Calculated properties

CsFeMo2O8 (P-3); r2SCAN+U; ρ_calc: 3.83 g/cm³; energy relative to the most stable decomposition products: -16 meV per atom
Ba3TiTc2O9 (P6_3/mmc); DFT (r2SCAN); ρ_calc: 6.60 g/cm³; energy relative to the most stable decomposition products: 1 meV per atom; cohesive energy per atom: 6.00 eV atom⁻¹
MnCN2 (Pnnm); DFT (r2SCAN); ρ_calc: 3.60 g/cm³; energy relative to the most stable decomposition products: 56 meV per atom; cohesive energy per atom: 5.36 eV atom⁻¹
Na5Pd3Pb4 (P-62m); DFT (r2SCAN); ρ_calc: 7.07 g/cm³; cohesive energy per atom: 2.70 eV atom⁻¹; electronic density of states at the Fermi level N(EF): 0.393 per eV per atom
zircon-type EuPO4; r2SCAN+rVV10; ρ_calc: 5.46 g/cm³; energy relative to the most stable decomposition products: -122 meV per atom; cohesive energy per atom: 5.92 eV atom⁻¹
Ba2HfReO6 (P4/mmm); DFT (r2SCAN); ρ_calc: 8.79 g/cm³; energy relative to the most stable decomposition products: 24 meV per atom; cohesive energy per atom: 6.48 eV atom⁻¹
Ni2Te (P4/nmm); DFT (PBE); ρ_calc: 8.93 g/cm³; energy relative to the most stable decomposition products: 77 meV per atom; cohesive energy per atom: 4.04 eV atom⁻¹; electronic density of states at the Fermi level N(EF): 0.81 per eV per atom
RhSi (Pnma); DFT (r2SCAN); ρ_calc: 7.96 g/cm³; energy relative to the most stable decomposition products: -49 meV per atom; cohesive energy per atom: 5.90 eV atom⁻¹; electronic density of states at the Fermi level N(EF): 0.27 per eV per atom; vs observed: density = 8.071 g/cm³ (MnP type, X-ray density)
Li2CoH7 (P4_2nm); DFT (r2SCAN); ρ_calc: 1.94 g/cm³; cohesive energy per atom: 2.64 eV atom⁻¹
RbCaSb (P-6m2); r2SCAN+rVV10; ρ_calc: 3.10 g/cm³; cohesive energy per atom: 2.67 eV atom⁻¹
NiPt2Zn (I4/mmm); DFT (r2SCAN); ρ_calc: 15.63 g/cm³; energy relative to the most stable decomposition products: 6 meV per atom; cohesive energy per atom: 4.75 eV atom⁻¹; electronic density of states at the Fermi level N(EF): 0.62 per eV per atom
Sc2(SO3)3 (P6_3/m); DFT (r2SCAN); ρ_calc: 2.56 g/cm³; energy relative to the most stable decomposition products: 107 meV per atom; cohesive energy per atom: 5.21 eV atom⁻¹
Tl2GeTeO6 (R3); DFT (r2SCAN); ρ_calc: 6.67 g/cm³; cohesive energy per atom: 4.03 eV atom⁻¹
GaVMoO7 (Ama2); DFT (PBE); ρ_calc: 2.99 g/cm³; energy relative to the most stable decomposition products: 28 meV per atom; cohesive energy per atom: 5.66 eV atom⁻¹
HfMoSi (Pnma), spin polarization neglected; DFT (PBE); ρ_calc: 10.06 g/cm³; cohesive energy per atom: 6.46 eV atom⁻¹; electronic density of states at the Fermi level N(EF): 0.44 per eV per atom
ScWC2 (I41/amd); DFT (r2SCAN); ρ_calc: 9.58 g/cm³; cohesive energy per atom: 7.24 eV atom⁻¹; electronic density of states at the Fermi level N(EF): 0.227 per eV per atom